| Compound | Symmetry | Method | Remark | Result |
|---|---|---|---|---|
| tetragonal Ba₈As₅F | I-4, tetragonal | r2SCAN+SOC | The undoped crystal's own electrons and holes change the coefficient by 10 μV/K or more up to 10¹⁸ per cm³ at 900 K, and the second set's often at heavier doping and lower temperature too. Those values hang on the gap, and on giving electrons and holes the same relaxation time. r2SCAN usually makes a gap too narrow. HSE06 gives these bands a gap of 1.40 eV | undoped conductivity over relaxation time (600 K) 8.5e-05 ×10¹⁸ per Ω m s; undoped conductivity over relaxation time (900 K) 0.0059 ×10¹⁸ per Ω m s |
| tetragonal SrAgTeF | P4/nmm, tetragonal | r2SCAN+SOC | - | undoped conductivity over relaxation time (a, 900 K) 0.00020 ×10¹⁸ per Ω m s; undoped conductivity over relaxation time (c, 900 K) 0.00011 ×10¹⁸ per Ω m s |
| chalcopyrite ZnSnP2 | I-42d | r2SCAN+SOC | - | undoped conductivity over relaxation time (900 K) 0.0035 ×10¹⁸ per Ω m s |
| orthorhombic SrCaMgP₂ | Cmc2₁, orthorhombic | HSE06+SOC | - | undoped conductivity over relaxation time (900 K) 8.9e-05 ×10¹⁸ per Ω m s |
| rhombohedral BaGe₇P₁₂ | R-3, rhombohedral | HSE06+SOC | - | undoped conductivity over relaxation time (900 K) 0.00076 ×10¹⁸ per Ω m s |
| orthorhombic TaRhSi | Pnma, orthorhombic | r2SCAN+SOC | The undoped crystal's own electrons and holes change the coefficient by 10 μV/K or more up to 10²¹ per cm³ at 300 K, up to 10²¹ at 600 K and up to 10²¹ at 900 K, and the second set's often at heavier doping and lower temperature too. Those values hang on the overlap, and on giving electrons and holes the same relaxation time. HSE06 gives these bands no gap | undoped conductivity over relaxation time (300 K) 53 ×10¹⁸ per Ω m s; undoped conductivity over relaxation time (600 K) 55 ×10¹⁸ per Ω m s; undoped conductivity over relaxation time (900 K) 58 ×10¹⁸ per Ω m s |
| rhombohedral ordered ZnSe₀.₇₅S₀.₂₅ | R3m, rhombohedral | r2SCAN+SOC | - | undoped conductivity over relaxation time (a, 900 K) 5.8e-05 ×10¹⁸ per Ω m s; undoped conductivity over relaxation time (c, 900 K) 4.9e-05 ×10¹⁸ per Ω m s |
| monoclinic Tc₂P₃ | C2/m, monoclinic | HSE06+SOC | - | undoped conductivity over relaxation time (third, 300 K) 69 ×10¹⁸ per Ω m s; undoped conductivity over relaxation time (third, 600 K) 69 ×10¹⁸ per Ω m s; undoped conductivity over relaxation time (third, 900 K) 71 ×10¹⁸ per Ω m s |
| rhombohedral Ba₃Al₃P₅ | R-3c, rhombohedral | r2SCAN+SOC | - | undoped conductivity over relaxation time (900 K) 0.00013 ×10¹⁸ per Ω m s |
| rhombohedral HgAsP | R3m, rhombohedral | HSE06+SOC | - | undoped conductivity over relaxation time (a, 600 K) 0.015 ×10¹⁸ per Ω m s; undoped conductivity over relaxation time (a, 900 K) 0.25 ×10¹⁸ per Ω m s; undoped conductivity over relaxation time (c, 600 K) 0.023 ×10¹⁸ per Ω m s; undoped conductivity over relaxation time (c, 900 K) 0.40 ×10¹⁸ per Ω m s |
| orthorhombic YRh₃Si₂ | Imma, orthorhombic | r2SCAN+SOC | The undoped crystal's own electrons and holes change the coefficient by 10 μV/K or more up to 10²¹ per cm³ at 300 K, up to 10²¹ at 600 K and up to 10²¹ at 900 K, and the second set's often at heavier doping and lower temperature too. Those values hang on the overlap, and on giving electrons and holes the same relaxation time | undoped conductivity over relaxation time (c, 300 K) 71 ×10¹⁸ per Ω m s; undoped conductivity over relaxation time (c, 600 K) 75 ×10¹⁸ per Ω m s; undoped conductivity over relaxation time (c, 900 K) 80 ×10¹⁸ per Ω m s |
| tetragonal Pt₅InP | P4/mmm, tetragonal | r2SCAN+SOC | The undoped crystal's own electrons and holes change the coefficient by 10 μV/K or more up to 10²⁰ per cm³ at 300 K, up to 10²¹ at 600 K and up to 10²¹ at 900 K, and the second set's often at heavier doping and lower temperature too. Those values, of which some even have their sign reversed, hang on the overlap, and on giving electrons and holes the same relaxation time. r2SCAN can close a real gap. HSE06 gives these bands no gap | undoped conductivity over relaxation time (a, 300 K) 180 ×10¹⁸ per Ω m s; undoped conductivity over relaxation time (a, 600 K) 180 ×10¹⁸ per Ω m s; undoped conductivity over relaxation time (a, 900 K) 190 ×10¹⁸ per Ω m s; undoped conductivity over relaxation time (c, 300 K) 270 ×10¹⁸ per Ω m s; undoped conductivity over relaxation time (c, 600 K) 270 ×10¹⁸ per Ω m s; undoped conductivity over relaxation time (c, 900 K) 270 ×10¹⁸ per Ω m s |
| orthorhombic Hf₂ZrN₄ | Cmcm, orthorhombic | r2SCAN+SOC | The undoped crystal's own electrons and holes change the coefficient by 10 μV/K or more up to 10¹⁸ per cm³ at 300 K, up to 10¹⁹ at 600 K and up to 10²⁰ at 900 K, and the second set's often at heavier doping and lower temperature too. Those values, of which some even have their sign reversed, hang on the gap, and on giving electrons and holes the same relaxation time. r2SCAN usually makes a gap too narrow. HSE06 gives these bands a gap of 0.72 eV | undoped conductivity over relaxation time (300 K) 0.019 ×10¹⁸ per Ω m s; undoped conductivity over relaxation time (600 K) 0.55 ×10¹⁸ per Ω m s; undoped conductivity over relaxation time (900 K) 2.1 ×10¹⁸ per Ω m s |
| HoP | Fm-3m | HSE | - | undoped conductivity over relaxation time (300 K) 67 ×10¹⁸ per Ω m s; undoped conductivity over relaxation time (600 K) 68 ×10¹⁸ per Ω m s; undoped conductivity over relaxation time (900 K) 71 ×10¹⁸ per Ω m s |
| orthorhombic CuInZrSe₃ | Cmcm, orthorhombic | r2SCAN+SOC | The undoped crystal's own electrons and holes change the coefficient by 10 μV/K or more up to 10¹⁹ per cm³ at 600 K and up to 10²⁰ at 900 K, and the second set's often at heavier doping and lower temperature too. Those values hang on the gap, and on giving electrons and holes the same relaxation time. r2SCAN usually makes a gap too narrow. HSE06 gives these bands a gap of 0.78 eV | undoped conductivity over relaxation time (c, 300 K) 0.00041 ×10¹⁸ per Ω m s; undoped conductivity over relaxation time (c, 600 K) 0.090 ×10¹⁸ per Ω m s; undoped conductivity over relaxation time (c, 900 K) 0.65 ×10¹⁸ per Ω m s |
| monoclinic SrYScTe₄ | P2/m, monoclinic | HSE06+SOC | - | undoped conductivity over relaxation time (600 K) 0.0032 ×10¹⁸ per Ω m s; undoped conductivity over relaxation time (900 K) 0.065 ×10¹⁸ per Ω m s |